First-principles data

compound  space group  system  method  remark  result  observed
gaseous Zr(NEtMe)4⁻  -  doublet, anion of: tetrakis(ethylmethylamido)zirconium (TEMAZ)  ωB97X-D3(BJ)  more diffuse functions might bind the anion more; the ion is at best metastable  q_Hirshfeld(Zr) 0.50 e; least positive Hirshfeld charge on one ethylmethylamido ligand -0.39 e; most positive Hirshfeld charge on one ethylmethylamido ligand -0.37 e; Hirshfeld N_α − N_β for the Zr atom 0.74; lowest Hirshfeld spin population on one ethylmethylamido ligand 0.06; highest Hirshfeld spin population on one ethylmethylamido ligand 0.08  -
reaction HMe-amd* → Me-amd* + H* on Sc/Si-terminated ScSi(010) (axes c < a < b)  -  HMe-amd: N,N'-dimethylacetamidine, Me-amd: N,N'-dimethylacetamidinate  r²SCAN+rVV10//rev-vdW-DF2  the same calculation in rev-vdW-DF2 missed its lab check; the program warned about an electronic state  activation energy from the adsorbed reactant 0.39 eV; transition-state energy referenced to the vapor-phase reactant -1.34 eV  -
w-ZnO containing uncompensated V_O at 6.25% of the O sites  -  free of stress, Zn48O45 per cell, easiest unconstrained route found for 180° polarization switching in 48 formula units  DFT (LDA)  not checked against measurements  barrier height for polarization switching 62.6 meV per formula unit  -
Yb-doped wurtzite AlN with Yb on 8.33% of cation sites  -  stress-free, single Al44Yb4N48 special quasirandom structure, lowest-barrier path found without constraints for polarization reversal in 48 formula units  r²SCAN+rVV10  4f levels left out  transition-state cell volume normalized per cation site 22.07 Å3; ratio of lattice constants c/a at the transition state 1.604; calculated band gap (at the transition state) 3.93 eV  -
reaction TiBr* + H* → Ti* + HBr* on Si-terminated TiSi(210) (axes b < c < a)  -  -  harmonic transition-state theory on RPBE//rev-vdW-DF2  no saddle, and the path may rise further  base-10 logarithm of the per-site forward rate constant in s⁻¹ at 200 °C and unit coverages -10.6; base-10 logarithm of the per-site forward rate constant in s⁻¹ at 300 °C and unit coverages -6.2; base-10 logarithm of the per-site forward rate constant in s⁻¹ at 400 °C and unit coverages -3.1; log10 of the reverse reaction rate per site in s⁻¹ at unit coverages and 300 °C 12.5  -
one sodium atom on a free-standing graphene sheet with a 21.8° tilt boundary of 5- and 7-membered carbon rings  -  adsorbed state, relaxed  r²SCAN+rVV10  the spin state depends on the k-mesh  m_Hirshfeld(Na) 0.00 Bohr magnetons; net spin magnetization 0.62 Bohr magnetons  -
SiI3 adsorbed on Ti5Si3(0001) exposing both Si and Ti atoms  -  -  rev-vdW-DF2  the program warned about an electronic state; some starts fell apart, so it may be short-lived  adsorbate net charge from Bader charge analysis -0.90 e; change in work function due to adsorption of one adsorbate per 1.44 nm² -0.03 eV; wavenumber of the stiffest harmonic adsorbate mode 298 cm^-1  -
aluminium oxide (Al2O3)  -  primary knock-on oxygen atom, corundum structure, PKA coordinated by 4 Al, 190-atom supercell, T = 0 K, recoil away from a neighbor about 3° off that bond axis, 45° from the direction to a bonded neighbor, 60° from the c axis, impact parameter 1.0 Å with the O atom 4.5 Å ahead, single trajectory at a PKA energy of 35.7 eV  DFT (r2SCAN)  not checked against measurements  max. PE over trajectory frames (perfect lattice taken as zero) 25.68 eV  -
the gas-phase dissociative electron attachment e⁻ + SnMe(NH2) → SnMe + NH2⁻  -  -  PBE0-D3(BJ)//ωB97X-D3(BJ)  not checked against measurements  minimum energy thermochemically required for the reaction at 0 K 2.61 eV  -
the (021) twin boundary in monoclinic ZrO2  -  -  DFT (PBEsol)  from thin grains and few k-points, so it can be tenths of an eV off; a lower structure may exist; may depend on the cell's size  highest occupied level vs. bulk VBM -0.11 eV; lowest empty level relative to the bottom of the bulk conduction band 0.09 eV  -
gas-phase reaction ZrCl2(OiPr)2 → ZrCl2(OiPr) + OiPr  -  -  a collision-limit estimate on ωB97M-V//PBE0-D3(BJ)  not checked against measurements  log10 of the upper limit to the high-pressure-limit rate constant (s⁻¹) at 200 °C -33.6; log10 of the upper limit to the high-pressure-limit rate constant (s⁻¹) at 300 °C -24.1; log10 of the upper limit to the high-pressure-limit rate constant (s⁻¹) at 400 °C -17.5  -
reaction Ni(CH2CHCH)* → Ni* + CH2CHCH* on Al/Ni-terminated NiAl(110) precovered with 6.4 Al(CH3) per nm²  -  simulation cell of 0.94 nm² in the surface plane  optB88-vdW//rev-vdW-DF2  the same calculation in rev-vdW-DF2 missed its lab check on clean surfaces' barriers; the barrier may be far too high, as the path may not begin at the reactant's lowest pose; the saddle has no imaginary mode on a rigid slab; the barrier may be too low, as DFT didn't follow the whole path  TS energy shift, covered minus clean surface, gas-referenced 0.78 eV  -
Si dangling bond back-bonded to three O atoms near the interface of SiO2 on Si0.75Ge0.25(110) strained to Si  -  4.3 Å into the amorphous SiO2 from interface 2, total charge 0, reaction: Si• + H2O → Si-OH + H  r²SCAN+rVV10 + transition-state theory with a kT/h prefactor  one path at one site in one model; an end point may not be fully relaxed; not checked against measurements  log10 of the ZPE-corrected reverse rate constant in s⁻¹ at 125 °C 0.1; log10 of the ZPE-corrected reverse rate constant in s⁻¹ at 400 °C 5.6  -
SiO2 (amorphous, dried, strained and exposed Si, free OH: 1.4/nm²)  -  C atom (bonded to 3 H and C) of intact adsorbed SiMe3(OEt), coverage 0.69 × 10¹⁴ cm⁻²  PBEsol ΔSCF on r²SCAN+rVV10 geometries  not checked against measurements; one small patch, and a learned potential made the glass; the surface is metastable, as it has a lower form  core-level C 1s binding-energy shift (relative to C bonded to 3 H and C in gaseous SiMe3(OEt)) 0.45 eV  -
HfO2 (amorphous) on WS2 (monolayer)  -  O atom (bonded to 3 Hf at 2.05 to 2.29 Å; 6.3 Å into the amorphous HfO2 from the interface) in a stack  PBEsol ΔSCF on HSE06+D3(BJ) geometries  atoms' shifts narrowly missed their lab check; one small model of the interface  O 1s XPS peak shift towards higher binding energy from the average position inside the amorphous HfO2 -0.30 eV; ΔE_B(O 1s, initial state) relative to the amorphous HfO2 interior mean -0.18 eV; core-hole screening contribution to the O 1s shift with respect to the average line in the interior of the amorphous HfO2 -0.12 eV  -
fragmentation of adsorbed SiI3CH3 into CH3 and SiI3 adspecies on Si-terminated t-WSi2(112)  -  -  rev-vdW-DF2  this method missed its lab check; only an estimate, as no saddle converged  activation energy from the adsorbed reactant 1.35 eV; transition-state energy referenced to the vapor-phase reactant 0.57 eV  -
wurtzite AlN co-doped with Ca (12.5% of cation sites) and Hf (12.5% of cation sites)  -  stress-free, single Al36Ca6Hf6N48 special quasirandom structure, lowest-barrier path found without constraints for polarization reversal in 48 formula units  HSE06 on r²SCAN+rVV10 geometries  -  calculated band gap (at the transition state) 3.35 eV  -
regular Al–O bond near the interface between amorphous InGaZnO4 and amorphous Al2O3 on top of it  -  0.3 Å into the amorphous InGaZnO4 from interface 1, total charge 0, reaction: among the atoms of Al-O + HF, a step that breaks In-O, In-O, In-O, In-O, In-O, O-Al and O-H and forms In-F, In-O, In-O, In-O, In-O, O-Al and O-H  r²SCAN+rVV10  one path at one site in one model; may include a change elsewhere in the stack; not checked against measurements  energy of the reaction-path starting point relative to the neutral site and HF at infinite separation -1.08 eV; E_FS − E(site⁰) − E(HF, gas) -0.85 eV  -
HfO2, tetragonal, S.G. P42/nmc, 3.12% of cation sites occupied by Te  -  no applied stress, one SQS realization with cell contents Hf31TeO64  r²SCAN+rVV10  not checked against measurements  min(a_pc, b_pc, c_pc) 5.062 Å; median of the three pseudocubic lattice parameters 5.066 Å; longest pseudocubic lattice constant 5.194 Å  -
Si  Fd-3m  recoiling Si atom, bonded to 4 Si, 144-atom cell at 0 K, kicked along [-0.49 -1 -0.87], 56° from pointing at a bonded neighbour, on a line that passes 1.4 Å from the Si atom 3.6 Å ahead, one trajectory after a recoil of 18.8 eV  r²SCAN molecular dynamics  -  PKA kinetic energy at t = 3.99 fs 17.80 eV; PKA kinetic energy at t = 5 fs 17.36 eV; PKA kinetic energy at t = 8.14 fs 15.98 eV; PKA kinetic energy at t = 11.4 fs 14.88 eV; PKA kinetic energy at t = 17.07 fs 13.46 eV; PKA kinetic energy at t = 24.42 fs 10.44 eV  -
gas-phase dissociation AlCl(NEtMe)⁻ → Al(NEtMe) + Cl⁻  -  -  ωB97M-V//ωB97X-D3(BJ)  not checked against measurements  reaction energy for dissociation at 0 K 1.47 eV  -
a-HfO2 with a surface OH coverage of 6.7 per nm²  -  reaction [C6H6N]* + Ru(EtCp)2 → EtCp* + [C6H6N]Ru(EtCp) (Ru(EtCp)2 = bis(ethylcyclopentadienyl)ruthenium) at a full inhibitor layer of aniline (bound by aniline + OH* → C6H6N* + H2O; 4.2 per nm²), 1.19 nm² slab cell, gas phase at 10 Pa  transition-state theory on rev-vdW-DF2//r²SCAN+rVV10  not checked against measurements; from a constrained structure, not a true saddle; one patch of a glass that a learned potential made; the final products' energy is unknown; with estimated vibrations  log10 of the net turnover frequency in s⁻¹ at 150 °C, neglecting competing reactions -63.2; log10 of the net turnover frequency in s⁻¹ at 250 °C, neglecting competing reactions -51.5; log10 of the net turnover frequency in s⁻¹ at 350 °C, neglecting competing reactions -43.5  -
TiB2  P6/mmm  Si migration by the interstitial mechanism  DFT (r2SCAN)  not checked against measurements  in-plane migration barrier, (001) plane 3.18 eV; upper bound on the 3D migration barrier 3.47 eV; energy of the true interstitial relative to the lowest-energy configuration, in which it occupies a host site 2.55 eV; E_m for the direct interstitial mechanism, solute never residing on a host site 0.63 eV  -
magnesium metal (Mg)  I4/mmm, tetragonal  -  DFT (r2SCAN)  not checked against measurements; in this method it relaxed into a higher symmetry; the lattice has imaginary phonons at 295 K in one or more functionals  EPC constant λ 0.276; transport electron-phonon coupling constant λ_tr along a 0.231; c-axis transport electron–phonon coupling constant 0.231; ω_log 19.4 meV  Mg (hcp, P63/mmc): electron–phonon coupling constant = 0.29 (tunnelling, proximity tunnel effect)
clean TiN(100) surface  -  reaction MoCl5 → MoCl4* + Cl* at a full inhibitor layer of thiophene (bound by thiophene → C4H3S* + ½ H2; 3.9 per nm²), less one molecule per cell,, 1.78 nm² slab cell, gas phase at 10 Pa  transition-state theory on optB88-vdW//r²SCAN+rVV10  not checked against measurements; its electronic state is in doubt; with estimated vibrations  base-10 logarithm of the per-site forward rate in s⁻¹ at 400 °C, assuming no reverse reaction 4.1  -
reaction SiCl3Br(g) + e⁻ → SiCl2Br⁺(g) + Cl⁻(g) + e⁻  -  -  ωB97M-V//ωB97X-D3(BJ)  not checked against measurements  minimum energy thermochemically required for the reaction at 0 K 8.77 eV  -
CH3I adsorbed on the Rh (111) facet  -  -  rev-vdW-DF2  this method missed its lab check on binding energies  ΔG_ads (harmonic approximation, 200 °C, 10 Pa) -0.08 eV; ΔG_ads (harmonic approximation, 300 °C, 10 Pa) 0.14 eV; ΔG_ads (harmonic approximation, 400 °C, 10 Pa) 0.35 eV  -
surface reaction SiH2I2_ads → SiH2I_ads + I_ads on single-crystal Cu(111)  -  -  optB88-vdW//rev-vdW-DF2  the same calculation in rev-vdW-DF2 missed its lab check; it probably has a faster way to split  transition-state energy referenced to the vapor-phase reactant -2.04 eV  -
gas-phase reaction SiCl3I → SiCl3 + I  -  -  a collision-limit estimate on ωB97M(2)//PBE0-D3(BJ) with Lindemann falloff  not checked against measurements  log10 of the upper limit to the rate constant in s⁻¹ at 300 °C in 100 Pa of N2 -12.1  -
gas-phase reaction TiF4(PMe3) → TiF4 + PMe3  -  -  r²SCAN-D4//PBE0-D3(BJ)  not checked against measurements  DH_298 (bond dissociation enthalpy) 65.5 kJ/mol  -
amorphous In2O3  -  In atom (bonded to 5 O at 2.06 to 2.23 Å), non-defective cell, melt-quench realization 4  r²SCAN with semicore states  such values missed their lab check, which had only other elements; a learned potential made the glass  ¹¹⁵In nuclear quadrupole coupling constant (C_Q) 128 MHz  -
zinc-blende ZnS(110), with one H2S for each top Zn, a third of them split into SH and H  -  etch step *Zn + *SH + HBr(g) → *Zn-Br + H2S(g) (HBr turning SH into H2S), lateral cell area of 1.22 nm²  rev-vdW-DF2//r²SCAN+rVV10  not checked against measurements; includes a rearrangement after desorption; the product is barely a minimum; the reference surface relaxed to a lower form  energy change on desorption of the gaseous product -0.43 eV  -